Calculated properties

When RbK2P [Fm-3m, no. 225] (temperature: 600, carriers: holes, doping: 21) is calculated with AMSET in r2SCAN with spin-orbit coupling, the Seebeck coefficient with 10²¹ holes per cm³ at 600 K by AMSET is 226 μV/K.